Q: What does r2SCAN meta-GGA give for HfNbV4 (F-43m)?
A: The volume is 15.6 Å³ per atom.